DFT results

[harmonic transition-state theory on optB88-vdW//rev-vdW-DF2] reaction Ni(PF3)4* → Ni(PF3)3* + PF3* on Ni/Si-terminated NiSi(111) precovered with 3.9 CH3 per nm², A = 1.54 nm² (remark: the same calculation in rev-vdW-DF2 missed its lab check on clean surfaces' barriers; the barrier may be too high, as the path starts above the reactants' lowest state; may be too fast, as any rise to the separated fragments isn't counted): log10 of the forward rate constant in s⁻¹ (200 °C) = -1.9, log10 of the forward rate constant in s⁻¹ (300 °C) = 0.4, log10 of the forward rate constant in s⁻¹ (400 °C) = 2.1, log10 of the reaction probability per collision from the gas (300 °C, if the layer doesn't block it) = -10.7
[LDA] antipolar orthorhombic (Pbca) HfO2 with N on 3.12% of the anion sites and compensating vacancies on 1.56% of the O sites, clamped to the polar phase's (001) plane at 0% biaxial strain, in its own lowest orientation, Hf32O61N2 cell (remark: not checked against measurements): shortest edge of the pseudocubic cell = 4.980 Å, middle edge of the pseudocubic cell = 5.011 Å, longest edge of the pseudocubic cell = 5.178 Å
[r²SCAN] Nb₂N (#162), Au-for-N substitution, most stable of the symmetry-inequivalent sites (remark: not checked against measurements): solution energy (against bulk Au and N2) = 8.07 eV
[r2SCAN ΔSCF] amorphous ternary oxide containing indium and gallium in a mole ratio of 3 to 1, Ga atom (neighbours O at 1.82, 1.85 and 1.87 Å; H at 1.57 Å; nearest metal In at 3.24 Å; 1.57 Å from the defect) at interstitial H (charge -1; as H on metal; nearest metals Ga at 1.6 Å, In at 2.4 Å, In at 3.1 Å, In at 3.3 Å and Ga at 3.6 Å) (remark: not checked against measurements; a learned potential made the glass; usually not the lowest form at this charge; includes a lasting rearrangement of the glass; without the cell's charged background, about 0.2 eV higher per unit of positive charge): core-level Ga 2p binding-energy shift (relative to its element's mean in the defect-free film) = 0.07 eV
[r²SCAN] amorphous ternary oxide containing gallium and zinc in a mole ratio of 1 to 2, Zn atom (bonded to 4 O; 3.95 Å from the defect) at an O vacancy holding one H (charge +1; as H on metal; the missing O was bonded to 1 Ga and 2 Zn; nearest metals Ga at 1.8 Å, Zn at 1.9 Å, Zn at 2.6 Å, Zn at 3.4 Å and Ga at 3.4 Å) (remark: such values missed their lab check; a learned potential made the glass): quadrupole coupling C_Q of ⁶⁷Zn = 15.5 MHz, field-gradient asymmetry η = 0.38
[GGA-PBEsol] bare (110)-oriented W, band of the skeletal bend at C bonded to Mo and O (mixed with the skeletal bend at Mo bonded to five C and four W; 4 modes per cell) at the reacting site after the step Mo(CO)6 → Mo(CO)5* + CO*, simulation cell of 1.1 nm² (remark: such values missed their lab check in r2SCAN+rVV10; the product may have lower forms): harmonic wavenumber (intensity-weighted mean) = 512 cm-1
[HSE06 ΔSCF on r2SCAN+rVV10 geometries] fluorinated monoclinic HfO2(001), with 7.6 bridging F per nm², N atom (bonded to 2 H and N, and to Hf of the surface; donating an H bond to F; one of 2 alike) of intact adsorbed N2H4, coverage 0.95 per nm² (remark: its lab check passed, but had no case like this; one of several forms of this termination; the surface is metastable, as it has a lower form): core-level N 1s binding energy (from the vacuum level of the adsorbate-free surface, calibrated to one measured line) = 407.21 eV
[PBEsol on rescaled r2SCAN geometries] Nb3Al (Pm-3n), free-standing 0.98 nm thick (100) film, 7 atomic layers, both faces Al/Nb-terminated (remark: functionals differ widely on its moments): largest atomic magnetic moment = 0.00 μB
[optB88-vdW//rev-vdW-DF2] HCOOH* → CHOH* + O* on Mo(110) already carrying 2.7 × 10¹⁴ N(CH3)2/cm², A = 1.12 nm² (remark: the same calculation in rev-vdW-DF2 missed its lab check on clean surfaces' barriers; the barrier may be too high, as the path starts above the reactants' lowest state): activation barrier from the adsorbed reactant = 0.31 eV, reverse activation barrier from the separately adsorbed products = 1.59 eV, energy of the transition state less that on the clean surface, both relative to the gas = 0.06 eV
[GGA-PBEsol] cluster of 3 Ru atoms on α-cristobalite SiO2(101) with 4.9 surface Cl per nm², lowest-lying isomer found, unreacted with the support (remark: the same calculation in r2SCAN+rVV10 missed its lab check; may include a change of the surface itself; rests on an intact structure that is metastable against reacting with the surface): binding energy per atom against isolated adatoms (positive if bound) = 1.69 eV
[HSE06 on r2SCAN geometries] amorphous Ga-Zn oxide (Ga:Zn = 1:5), Zn atom (neighbours O at 2.00 and 2.08 Å; H at 1.72 Å; nearest metal Zn at 2.65 Å; 1.62 Å from the defect) at an O vacancy holding one H (charge -1; as H on metal; the missing O was bonded to 4 Zn; nearest metals Zn at 1.6 Å, Zn at 1.8 Å, Zn at 1.8 Å, Zn at 2.5 Å and Zn at 3.4 Å) (remark: such values missed their lab check; a learned potential made the glass; metals trap two of the electrons, and in HSE06 such forms are almost never as stable as charge +1): quadrupole coupling C_Q of ⁶⁷Zn = -13.5 MHz, field-gradient asymmetry η = 0.60
[HSE06 on r2SCAN geometries] amorphous ternary oxide containing gallium and zinc in a mole ratio of 1 to 1, O atom (bonded to 2 Ga and 1 Zn at 1.84 to 1.94 Å), quenched structure 7, no defects (remark: such values missed their lab check; a learned potential made the glass): quadrupole coupling C_Q of ¹⁷O = 4.29 MHz
[PBEsol on HSE06 geometries] 4H-SiC (P63mc), Be on Si's site next to Be on Si's site, 4H polytype, charge -1, spin 1/2, on the hexagonal site of Si and the hexagonal site of Si, about C1 symmetry, nucleus: Si with 4 C at 1.87 to 1.89 Å, 1.87 Å from the atom with the most spin (remark: the isotropic part lacks core polarization): isotropic ²⁹Si hyperfine coupling a = 12.9 MHz, axial ²⁹Si hyperfine coupling b (A∥ = a + 2b) = 0.16 MHz
[RPBE//r2SCAN+rVV10] clean Ge(111)-2×2 with adatoms, reaction SiCl4(g) → SiCl3* + Cl* (dissociative adsorption; SiCl3 goes to the Ge rest atom and Cl to the Ge adatom) at an adatom and the nearest rest atom (bare Ge and bare Ge), 1.66 nm² cell (remark: r2SCAN+rVV10 missed its lab check on barriers): activation barrier (from the adsorbed state) = 0.83 eV, transition-state energy (relative to the separated reactants) = 1.08 eV, reverse barrier = 1.38 eV, overall barrier (largest rise from any state to a later one) = 1.08 eV
[LAK on r2SCAN geometries] a-InGaZnO (In:Ga:Zn = 1:4:1), Ga atom (bonded to 5 O; 3.90 Å from the defect) at interstitial H (charge -1; as H on metal; nearest metals Ga at 1.6 Å, Ga at 1.6 Å, Ga at 2.5 Å, Ga at 3.1 Å and Ga at 3.3 Å) (remark: such values missed their lab check; a learned potential made the glass; usually not the lowest form at this charge; includes a lasting rearrangement of the glass): quadrupole coupling C_Q of ⁷¹Ga = 5.9 MHz
[r2SCAN+rVV10] otherwise bare GaP(110) surface, reaction H2(g) + CH3* → H* + CH4(g) (exchange with a surface group; the molecule's H atom bonds to the surface group's C atom, and the rest of the molecule stays on the surface) at a surface Ga atom, H on an adjacent P atom, 1.25 nm² surface cell (remark: not checked against measurements; a state may be no true minimum): adsorption energy before reaction (negative if bound) = -0.10 eV